We ran r2SCAN on r2SCAN+rVV10 geometries on a surface Si atom (bonded to 3 Si, and to Mo of the adsorbate; level with the adsorbate-free surface's top heavy atom) beside the adsorbed product of the step Si-H* + MoO2Cl2 → Si-MoO2Cl* + HCl on hydrogen-passivated Si(110) surface with one H per outermost Si atom (at a coverage of 0.80/nm²) (remark: the product may have lower forms) and found that its Bader charge of Si (ground state) is -0.25 e and its Bader charge of Si (with the core hole, counting its charge) is -1.39 e.